First-principles data

lithium calcium phosphide (LiCaP) [Pnma] by r2SCANh → calculated Eg (direct) 2.44 eV, crystal density 1.85 g/cm³, formation energy ΔEcp relative to the most competing phases 93 meV atom⁻¹
barium yttrium hydride (BaY2H6) [I4/mmm] by DFT-r2SCAN → crystal density 4.25 g/cm³, formation energy ΔEcp relative to the most competing phases 72 meV atom⁻¹, cohesive energy 3.37 eV/atom, electronic density of states at the Fermi level N(EF) 0.28 per eV per atom
TlCr3V2Se8 [C2/m] by DFT-r2SCAN → atomic volume 21 Å³ per atom
Mn2As2O7 (manganese pyroarsenate) [P-31m] by DFT-r2SCAN → crystal density 3.88 g/cm³, formation energy ΔEcp relative to the most competing phases 79 meV atom⁻¹, cohesive energy 4.51 eV/atom
Co6Ge [C2/m] by DFT-r2SCAN → maximum local magnetic moment 1.97 Bohr magnetons, net magnetization 1.60 T, Fermi-level spin polarization magnitude 67 %, energetic preference for ferromagnetism over the lowest-lying alternative ordering 82.5 meV per magnetic atom
CuPS3 [P42/mnm] by DFT-r2SCAN → crystal density 3.00 g/cm³, formation energy ΔEcp relative to the most competing phases -7 meV atom⁻¹, cohesive energy 3.54 eV/atom
K2Li3InTe4 [P-3m1] by HSEsol → calculated band gap Eg 1.8 eV
thallium manganese fluoride (TlMnF4) [C2/c] by r2SCAN+rVV10 → crystal density 6.32 g/cm³, formation energy ΔEcp relative to the most competing phases -40 meV atom⁻¹, cohesive energy 4.19 eV/atom
Cr3B2O8 [R-3m] by DFT-PBE → heat of formation -1.9 eV/atom
potassium lanthanum oxide (KLaO2) [P63/mmc] by r2SCAN+rVV10 → calculated band gap Eg 4.2 eV
CsReO4 [I41/a], no spin by DFT-PBE → atomic volume 23 Å³ per atom
KIrF6 (potassium hexafluoroiridate(V)) [R-3] by DFT-r2SCAN → net magnetic moment μ 0.0 Bohr magnetons per atom
Ba2NiNbO6 [Fm-3m] by r2SCAN+U → atomic volume 13 Å³ per atom
Gd2Ru6BC [Fm-3m] by DFT-r2SCAN → atomic volume 15 Å³ per atom
Mg-Au-Sn compound MgAu4Sn5 [Pmc21] by DFT-r2SCAN → crystal density 9.94 g/cm³, formation energy ΔEcp relative to the most competing phases 25 meV atom⁻¹, cohesive energy 3.37 eV/atom, electronic density of states at the Fermi level N(EF) 0.37 per eV per atom
cesium aluminum fluoride (CsAl2F7) [Cmcm] by r2SCAN+rVV10 → heat of formation -3.8 eV/atom